First-principles data

amorphous SiO_x (x = 1.5) in a supercell of composition Si44O66, reaction Si-Si + HCl → Si-Cl + H-Si of one molecule with one Si-Si bond, at one 2.33 Å bond picked as typical, with the attacked Si bonded to 3 O and 1 Si, and the leaving Si to 1 O and 3 Si at angles of 104°, 108° and 114° to the bond, with the molecule beside it, before it reacts | r²SCAN+rVV10 (remark: the glass is a bond-switching model) | distance from the attacked Si to the leaving Si 2.33 Å | distance from the attacked Si to the molecule's Cl 4.44 Å | distance from the molecule's Cl to the transferred H 1.28 Å | distance from the leaving Si to the transferred H 5.34 Å